Calculated properties

[DFT-r2SCAN] LuAgSn (P63mc), (11-20) surface, 9.2 Å film: surface energy σ = 1.2 J/m^2
[DFT-PBEsol] Cu2HgSiS4 (I-42m): directionally averaged hole effective mass (harmonic mean) = 0.326 m_e, Hill shear modulus = 30.44 GPa, Young's modulus E in the Hill approximation = 81.59 GPa, elastic stiffness constant C11 = 112.8 GPa, elastic stiffness constant C12 = 75.45 GPa
[DFT-PBEsol] IrRh3, thin (111)-oriented layer, slab thickness of about 11 Å: density of states within about 0.2 eV of the Fermi energy = 1.460 states/eV per atom
[DFT-PBEsol] KBiS2 (P-3m1): enthalpy of formation = -0.8 eV per atom
[vdW-DF-C09] rhombohedral Al3PO7 (R3m), neutral vacant O site (Va_O) (4-fold site), periodic cell with 33 atoms: calculated largest eigenvalue gap in the neighborhood of the Fermi level = 4.321 eV, calculated energy gap between occupied and unoccupied states = 4.321 eV
[DFT-HSE06] tetragonal ScPdAuAg (I-4m2) (remark: doubtful: it includes the strain energy of another functional's geometry): enthalpy of formation = -0.7 eV per atom
[HISS] YInGaN3, thin (100)-oriented layer, ~11 Å thick, indexed on the ordered crystal's axes, outermost N replaced by P (remark: doubtful: this k-mesh is coarse for a metal): ionisation energy = 6.1 eV
[vdW-DF-cx] MoSi2-type Cr2Al, Rh incorporated on the Cr sublattice (Rh_Cr), on 1 of 18 sublattice sites: density of states within about 0.4 eV of the Fermi energy = 0.716 states/eV per atom
[DFT-r2SCAN] hexagonal Hf3C2Sn (P63/mmc), Al incorporated on the Sn sublattice (Al_Sn), on 1 of 6 sublattice sites (remark: doubtful): ΔE_sub = 0.1 eV
[PBEsol+SOC] tetragonal Ga2Al (P4/mmm), (001) slab, 12.2 Å thick (remark: doubtful): electron work function = 4.4 eV
[r2SCAN+D3(BJ)] orthorhombic CaMgSb2 (Pmmn), (100) slab, 4.4 Å thick: calculated bandgap energy = 0.6 eV
[DFT-r2SCAN] cubic perovskite BaMoO3 (Pm-3m), Sc substituting for Ba, 25% Sc (remark: doubtful: the cell's symmetry or starting geometry may have kept it from a lower structure): density of states within about 0.4 eV of the Fermi energy = 0.590 states/eV per atom